DFT results

formula & space group & system & functional & remark & result \\
\hline
scandium trialuminide (Al$_3$Sc) & Pm$\bar{3}$m & Cl interstitial migration & r²SCAN+rVV10 + harmonic transition-state theory on rescaled r²SCAN geometries and vibrations & not checked against measurements; most of the impurity would be trapped at vacancies, so a measured diffusivity would be lower & base-10 logarithm of the diffusivity D (m²/s) at 100 °C -14.1; base-10 logarithm of the diffusivity D (m²/s) at 400 °C -11.0; base-10 logarithm of the diffusivity D (m²/s) at 800 °C -9.7; activation energy for diffusion from the Arrhenius slope at 400 °C 0.50 eV; log₁₀ of the diffusivity prefactor in m²/s at 400 °C -7.3 \\
Ni$_2$Al$_3$ & P$\bar{3}$m1 & H interstitial migration, no tunneling, in the fastest direction, nearly isotropic & r²SCAN+rVV10 + harmonic transition-state theory on rescaled r²SCAN geometries and vibrations & not checked against measurements & base-10 logarithm of the diffusivity D (m²/s) at 100 °C -14.5; base-10 logarithm of the diffusivity D (m²/s) at 400 °C -10.7; base-10 logarithm of the diffusivity D (m²/s) at 800 °C -8.9; activation energy for diffusion from the Arrhenius slope at 400 °C 0.63 eV; log₁₀ of the diffusivity prefactor in m²/s at 400 °C -6.0 \\
palladium (Pd) & Fm$\bar{3}$m & N interstitial migration & r²SCAN + harmonic transition-state theory & this method missed its lab check on diffusivities; run without spin, though r2SCAN would give the crystal moments & base-10 logarithm of the diffusivity D (m²/s) at 100 °C -19.7; base-10 logarithm of the diffusivity D (m²/s) at 400 °C -13.9; base-10 logarithm of the diffusivity D (m²/s) at 800 °C -11.2; activation energy for diffusion from the Arrhenius slope at 400 °C 0.97 eV; log₁₀ of the diffusivity prefactor in m²/s at 400 °C -6.6 \\
aluminum (Al) & Fm$\bar{3}$m & F interstitial migration & r²SCAN+rVV10 + harmonic transition-state theory on rescaled r²SCAN geometries and vibrations & not checked against measurements; most of the impurity would be trapped at vacancies, so a measured diffusivity would be lower & base-10 logarithm of the diffusivity D (m²/s) at 100 °C -14.8; base-10 logarithm of the diffusivity D (m²/s) at 400 °C -11.3; base-10 logarithm of the diffusivity D (m²/s) at 800 °C -9.6; activation energy for diffusion from the Arrhenius slope at 400 °C 0.60 eV; log₁₀ of the diffusivity prefactor in m²/s at 400 °C -6.8 \\
TiSi & Pnma & B migration by the interstitial mechanism, in the fastest direction, along [010] & r²SCAN + harmonic transition-state theory & not checked against measurements; most of the impurity would be trapped at vacancies, so a measured diffusivity would be lower & base-10 logarithm of the diffusivity D (m²/s) at 100 °C -29.9; base-10 logarithm of the diffusivity D (m²/s) at 400 °C -19.4; base-10 logarithm of the diffusivity D (m²/s) at 800 °C -14.6; activation energy for diffusion from the Arrhenius slope at 400 °C 1.74 eV; log₁₀ of the diffusivity prefactor in m²/s at 400 °C -6.4 \\
rhodium silicide (RhSi) & Pnma & B interstitial migration, in the fastest direction, along [100] & r²SCAN + harmonic transition-state theory & not checked against measurements & base-10 logarithm of the diffusivity D (m²/s) at 100 °C -18.4; base-10 logarithm of the diffusivity D (m²/s) at 400 °C -13.0; base-10 logarithm of the diffusivity D (m²/s) at 800 °C -10.6; activation energy for diffusion from the Arrhenius slope at 400 °C 0.89 eV; log₁₀ of the diffusivity prefactor in m²/s at 400 °C -6.4 \\
NiSi & Pnma & S migration by the interstitial mechanism, at rest S takes a site of Ni and pushes that atom out, in the fastest direction, along [010] & PBEsol + harmonic transition-state theory on rescaled r²SCAN geometries and vibrations & not checked against measurements; the small cell strains the saddle, raising its energy; the barrier within one plane is at rougher settings; one saddle of the network is mostly a move of host atoms, with an assumed prefactor; an unconverged hop may be higher; a lower path may have been missed; most of the impurity would be trapped at vacancies, so a measured diffusivity would be lower & base-10 logarithm of the diffusivity D (m²/s) at 100 °C -25.5; base-10 logarithm of the diffusivity D (m²/s) at 400 °C -17.3; base-10 logarithm of the diffusivity D (m²/s) at 800 °C -13.4; activation energy for diffusion from the Arrhenius slope at 400 °C 1.37 eV; log₁₀ of the diffusivity prefactor in m²/s at 400 °C -7.0 \\
titanium disilicide (TiSi$_2$) & Cmcm & H interstitial migration, no tunneling, in the slowest direction, along [010] & RPBE + harmonic transition-state theory on rescaled r²SCAN geometries and vibrations & not checked against measurements; most of the impurity would be trapped at vacancies, so a measured diffusivity would be lower & base-10 logarithm of the diffusivity D (m²/s) at 100 °C -15.1; base-10 logarithm of the diffusivity D (m²/s) at 400 °C -10.7; base-10 logarithm of the diffusivity D (m²/s) at 800 °C -8.7; activation energy for diffusion from the Arrhenius slope at 400 °C 0.72 eV; log₁₀ of the diffusivity prefactor in m²/s at 400 °C -5.2 \\
an extra C atom in amorphous Ta36Si14N50 & - & mean over cells, no tunneling & r²SCAN + harmonic transition-state theory & not checked against measurements; the glass itself settled at a site, which makes this unsure; mostly host atoms move at a saddle, so the prefactor is poor; for H in metallic glasses such barriers are mostly above the measured ones; a learned potential made the glass; may be off by several orders of magnitude & decimal logarithm of diffusivity D in m²·s⁻¹ at T = 25 °C -55.4; decimal logarithm of diffusivity D in m²·s⁻¹ at T = 100 °C -45.6; decimal logarithm of diffusivity D in m²·s⁻¹ at T = 400 °C -28.2 \\
one additional N atom incorporated in an amorphous WSi$_2$ matrix & - & mean over cells, no tunneling & RPBE + harmonic transition-state theory on rescaled r²SCAN geometries and vibrations & not checked against measurements; for H in metallic glasses such barriers are mostly above the measured ones; a learned potential made the glass; may be off by several orders of magnitude & decimal logarithm of diffusivity D in m²·s⁻¹ at T = 25 °C -39.2; decimal logarithm of diffusivity D in m²·s⁻¹ at T = 100 °C -32.6; decimal logarithm of diffusivity D in m²·s⁻¹ at T = 400 °C -21.1 \\
cobalt monosilicide (CoSi) & P2$_1$3 & F interstitial migration & r²SCAN + harmonic transition-state theory & not checked against measurements; most of the impurity would be trapped at vacancies, so a measured diffusivity would be lower & base-10 logarithm of the diffusivity D (m²/s) at 100 °C -14.8; base-10 logarithm of the diffusivity D (m²/s) at 400 °C -11.0; base-10 logarithm of the diffusivity D (m²/s) at 800 °C -9.2; activation energy for diffusion from the Arrhenius slope at 400 °C 0.64 eV; log₁₀ of the diffusivity prefactor in m²/s at 400 °C -6.2 \\
rhodium (Rh) & Fm$\bar{3}$m & He interstitial migration & r²SCAN+rVV10 + harmonic transition-state theory on rescaled r²SCAN geometries and vibrations & not checked against measurements; rough, as the barrier is comparable to kT; most of the impurity would be trapped at vacancies, so a measured diffusivity would be lower & base-10 logarithm of the diffusivity D (m²/s) at 100 °C -9.5; base-10 logarithm of the diffusivity D (m²/s) at 400 °C -8.6; base-10 logarithm of the diffusivity D (m²/s) at 800 °C -8.2; activation energy for diffusion from the Arrhenius slope at 400 °C 0.15 eV; log₁₀ of the diffusivity prefactor in m²/s at 400 °C -7.4 \\
zirconium (Zr) & P6$_3$/mmc & N interstitial migration, in the fastest direction, nearly isotropic & r²SCAN + harmonic transition-state theory & this method missed its lab check on diffusivities & base-10 logarithm of the diffusivity D (m²/s) at 100 °C -39.1; base-10 logarithm of the diffusivity D (m²/s) at 400 °C -24.4; base-10 logarithm of the diffusivity D (m²/s) at 800 °C -17.5; activation energy for diffusion from the Arrhenius slope at 400 °C 2.45 eV; log₁₀ of the diffusivity prefactor in m²/s at 400 °C -6.0 \\
ruthenium aluminide (RuAl) & Pm$\bar{3}$m & He interstitial migration & r²SCAN+rVV10 + harmonic transition-state theory on rescaled r²SCAN geometries and vibrations & not checked against measurements; the barrier differs much at the rougher settings that chose the path; most of the impurity would be trapped at vacancies, so a measured diffusivity would be lower & base-10 logarithm of the diffusivity D (m²/s) at 100 °C -11.7; base-10 logarithm of the diffusivity D (m²/s) at 400 °C -9.3; base-10 logarithm of the diffusivity D (m²/s) at 800 °C -8.2; activation energy for diffusion from the Arrhenius slope at 400 °C 0.40 eV; log₁₀ of the diffusivity prefactor in m²/s at 400 °C -6.3 \\
copper dialuminide (CuAl$_2$) & I4/mcm & He interstitial migration, in the fastest direction, along [001] & RPBE + harmonic transition-state theory on rescaled r²SCAN geometries and vibrations & not checked against measurements; most of the impurity would be trapped at vacancies, so a measured diffusivity would be lower & base-10 logarithm of the diffusivity D (m²/s) at 100 °C -13.5; base-10 logarithm of the diffusivity D (m²/s) at 400 °C -10.3; base-10 logarithm of the diffusivity D (m²/s) at 800 °C -8.8; activation energy for diffusion from the Arrhenius slope at 400 °C 0.53 eV; log₁₀ of the diffusivity prefactor in m²/s at 400 °C -6.3 \\
osmium (Os) & P6$_3$/mmc & O interstitial migration, in the fastest direction, along [001] & PBEsol + harmonic transition-state theory on rescaled r²SCAN geometries and vibrations & the same calculation in r2SCAN missed its lab check on diffusivities; most of the impurity would be trapped at vacancies, so a measured diffusivity would be lower; reaching this path from the most stable site may cost more & base-10 logarithm of the diffusivity D (m²/s) at 100 °C -26.2; base-10 logarithm of the diffusivity D (m²/s) at 400 °C -17.4; base-10 logarithm of the diffusivity D (m²/s) at 800 °C -13.4; activation energy for diffusion from the Arrhenius slope at 400 °C 1.46 eV; log₁₀ of the diffusivity prefactor in m²/s at 400 °C -6.5 \\
copper (Cu) & Fm$\bar{3}$m & B interstitial migration & PBEsol + harmonic transition-state theory on rescaled r²SCAN geometries and vibrations & the same calculation in r2SCAN missed its lab check on diffusivities; most of the impurity would be trapped at vacancies, so a measured diffusivity would be lower & base-10 logarithm of the diffusivity D (m²/s) at 100 °C -18.6; base-10 logarithm of the diffusivity D (m²/s) at 400 °C -12.8; base-10 logarithm of the diffusivity D (m²/s) at 800 °C -10.2; activation energy for diffusion from the Arrhenius slope at 400 °C 0.96 eV; log₁₀ of the diffusivity prefactor in m²/s at 400 °C -5.6 \\
diniobium nitride (Nb$_2$N) & P$\bar{3}$1m & H interstitial migration, no tunneling, in the fastest direction, within the (001) plane & PBEsol + harmonic transition-state theory on rescaled r²SCAN geometries and vibrations & not checked against measurements; reaching this path from the most stable site may cost more & base-10 logarithm of the diffusivity D (m²/s) at 100 °C -15.3; base-10 logarithm of the diffusivity D (m²/s) at 400 °C -11.3; base-10 logarithm of the diffusivity D (m²/s) at 800 °C -9.5; activation energy for diffusion from the Arrhenius slope at 400 °C 0.66 eV; log₁₀ of the diffusivity prefactor in m²/s at 400 °C -6.4 \\
one additional H atom incorporated in an amorphous Ti$_{42}$Si$_8$N$_{50}$ matrix & - & mean over cells, no tunneling & r²SCAN + harmonic transition-state theory & not checked against measurements; the glass itself settled at a site, which makes this unsure; for H in metallic glasses such barriers are mostly above the measured ones; a learned potential made the glass; may be off by several orders of magnitude & decimal logarithm of diffusivity D in m²·s⁻¹ at T = 25 °C -37.4; decimal logarithm of diffusivity D in m²·s⁻¹ at T = 100 °C -31.1; decimal logarithm of diffusivity D in m²·s⁻¹ at T = 400 °C -20.0 \\
niobium nitride (NbN) & P$\bar{6}$m2 & H interstitial migration, no tunneling, in the slowest direction, within the (001) plane & r²SCAN + harmonic transition-state theory & not checked against measurements & base-10 logarithm of the diffusivity D (m²/s) at 100 °C -36.2; base-10 logarithm of the diffusivity D (m²/s) at 400 °C -22.5; base-10 logarithm of the diffusivity D (m²/s) at 800 °C -16.2; activation energy for diffusion from the Arrhenius slope at 400 °C 2.27 eV; log₁₀ of the diffusivity prefactor in m²/s at 400 °C -5.5 \\
tungsten (W) & Im$\bar{3}$m & C interstitial migration & RPBE + harmonic transition-state theory on rescaled r²SCAN geometries and vibrations & the same calculation in r2SCAN missed its lab check on diffusivities & base-10 logarithm of the diffusivity D (m²/s) at 100 °C -26.3; base-10 logarithm of the diffusivity D (m²/s) at 400 °C -17.5; base-10 logarithm of the diffusivity D (m²/s) at 800 °C -13.4; activation energy for diffusion from the Arrhenius slope at 400 °C 1.46 eV; log₁₀ of the diffusivity prefactor in m²/s at 400 °C -6.6 \\
TiAl3 & I4/mmm & B migration by the interstitial mechanism, in the slowest direction, along [001] & RPBE + harmonic transition-state theory on rescaled r²SCAN geometries and vibrations & not checked against measurements & base-10 logarithm of the diffusivity D (m²/s) at 100 °C -29.4; base-10 logarithm of the diffusivity D (m²/s) at 400 °C -18.5; base-10 logarithm of the diffusivity D (m²/s) at 800 °C -13.5; activation energy for diffusion from the Arrhenius slope at 400 °C 1.81 eV; log₁₀ of the diffusivity prefactor in m²/s at 400 °C -5.0 \\
Ti & P63/mmc & B migration by the interstitial mechanism, in the fastest direction, within the (001) plane & r²SCAN+rVV10 + harmonic transition-state theory on rescaled r²SCAN geometries and vibrations & the same calculation in r2SCAN missed its lab check on diffusivities & base-10 logarithm of the diffusivity D (m²/s) at 100 °C -22.8; base-10 logarithm of the diffusivity D (m²/s) at 400 °C -15.2; base-10 logarithm of the diffusivity D (m²/s) at 800 °C -11.6; activation energy for diffusion from the Arrhenius slope at 400 °C 1.27 eV; log₁₀ of the diffusivity prefactor in m²/s at 400 °C -5.7 \\
TiAl & P4/mmm & N migration by the interstitial mechanism, in the slowest direction, along [001] & r²SCAN+rVV10 + harmonic transition-state theory on rescaled r²SCAN geometries and vibrations & not checked against measurements; run without spin, though r2SCAN would give the crystal moments; reaching this path from the most stable site may cost more & base-10 logarithm of the diffusivity D (m²/s) at 100 °C -39.2; base-10 logarithm of the diffusivity D (m²/s) at 400 °C -24.2; base-10 logarithm of the diffusivity D (m²/s) at 800 °C -17.3; activation energy for diffusion from the Arrhenius slope at 400 °C 2.50 eV; log₁₀ of the diffusivity prefactor in m²/s at 400 °C -5.5 \\
one additional C atom incorporated in an amorphous TiSi matrix & - & mean over cells, no tunneling & r²SCAN + harmonic transition-state theory & not checked against measurements; for H in metallic glasses such barriers are mostly above the measured ones; a learned potential made the glass; may be off by several orders of magnitude & decimal logarithm of diffusivity D in m²·s⁻¹ at T = 25 °C -44.9; decimal logarithm of diffusivity D in m²·s⁻¹ at T = 100 °C -37.2; decimal logarithm of diffusivity D in m²·s⁻¹ at T = 400 °C -23.5 \\
cobalt aluminide (CoAl) & Pm$\bar{3}$m & B interstitial migration & r²SCAN+rVV10 + harmonic transition-state theory on rescaled r²SCAN geometries and vibrations & not checked against measurements; run without spin, though r2SCAN would give the crystal moments; most of the impurity would be trapped at vacancies, so a measured diffusivity would be lower & base-10 logarithm of the diffusivity D (m²/s) at 100 °C -17.7; base-10 logarithm of the diffusivity D (m²/s) at 400 °C -12.7; base-10 logarithm of the diffusivity D (m²/s) at 800 °C -10.3; activation energy for diffusion from the Arrhenius slope at 400 °C 0.84 eV; log₁₀ of the diffusivity prefactor in m²/s at 400 °C -6.3 \\
trinickel silicide (Ni$_3$Si) & Pm$\bar{3}$m & B interstitial migration & RPBE + harmonic transition-state theory on rescaled r²SCAN geometries and vibrations & not checked against measurements; most of the impurity would be trapped at vacancies, so a measured diffusivity would be lower & base-10 logarithm of the diffusivity D (m²/s) at 100 °C -22.7; base-10 logarithm of the diffusivity D (m²/s) at 400 °C -14.9; base-10 logarithm of the diffusivity D (m²/s) at 800 °C -11.3; activation energy for diffusion from the Arrhenius slope at 400 °C 1.29 eV; log₁₀ of the diffusivity prefactor in m²/s at 400 °C -5.3 \\
an extra F atom in amorphous Ta4N5 & - & mean over cells, no tunneling & r²SCAN + harmonic transition-state theory & not checked against measurements; a most stable site has a host atom moved to another place, and a lower one may have been missed; an unconverged hop may be higher; for H in metallic glasses such barriers are mostly above the measured ones; a learned potential made the glass; may be off by several orders of magnitude & decimal logarithm of diffusivity D in m²·s⁻¹ at T = 25 °C -59.1; decimal logarithm of diffusivity D in m²·s⁻¹ at T = 100 °C -48.6; decimal logarithm of diffusivity D in m²·s⁻¹ at T = 400 °C -29.9 \\
one additional F atom incorporated in an amorphous TiSi matrix & - & mean over cells, no tunneling & RPBE + harmonic transition-state theory on rescaled r²SCAN geometries and vibrations & not checked against measurements; a site's energy may be too low, if the glass itself settled; a most stable site has a host atom moved to another place, and a lower one may have been missed; a saddle's energy may be too low, if the glass itself settled; for H in metallic glasses such barriers are mostly above the measured ones; a learned potential made the glass; may be off by several orders of magnitude & decimal logarithm of diffusivity D in m²·s⁻¹ at T = 25 °C -34.4; decimal logarithm of diffusivity D in m²·s⁻¹ at T = 100 °C -28.8; decimal logarithm of diffusivity D in m²·s⁻¹ at T = 400 °C -18.8 \\
purple plague (AuAl$_2$) & Fm$\bar{3}$m & H interstitial migration, no tunneling & r²SCAN+rVV10 + harmonic transition-state theory on rescaled r²SCAN geometries and vibrations & not checked against measurements; rough, as the barrier is comparable to kT & base-10 logarithm of the diffusivity D (m²/s) at 100 °C -8.1; base-10 logarithm of the diffusivity D (m²/s) at 400 °C -7.9; base-10 logarithm of the diffusivity D (m²/s) at 800 °C -7.8; activation energy for diffusion from the Arrhenius slope at 400 °C 0.03 eV; log₁₀ of the diffusivity prefactor in m²/s at 400 °C -7.6 \\
dititanium nitride (Ti$_2$N) & P4$_2$/mnm & O interstitial migration, in the fastest direction, along [001] & r²SCAN+rVV10 + harmonic transition-state theory on rescaled r²SCAN geometries and vibrations & not checked against measurements; one saddle of the network is mostly a move of host atoms, with an assumed prefactor & base-10 logarithm of the diffusivity D (m²/s) at 100 °C -13.9; base-10 logarithm of the diffusivity D (m²/s) at 400 °C -10.7; base-10 logarithm of the diffusivity D (m²/s) at 800 °C -9.3; activation energy for diffusion from the Arrhenius slope at 400 °C 0.52 eV; log₁₀ of the diffusivity prefactor in m²/s at 400 °C -6.8 \\
WC & P-6m2 & H migration by the interstitial mechanism, no tunneling, in the slowest direction, within the (001) plane & PBEsol + harmonic transition-state theory on rescaled r²SCAN geometries and vibrations & not checked against measurements & base-10 logarithm of the diffusivity D (m²/s) at 100 °C -25.2; base-10 logarithm of the diffusivity D (m²/s) at 400 °C -16.6; base-10 logarithm of the diffusivity D (m²/s) at 800 °C -12.6; activation energy for diffusion from the Arrhenius slope at 400 °C 1.44 eV; log₁₀ of the diffusivity prefactor in m²/s at 400 °C -5.8 \\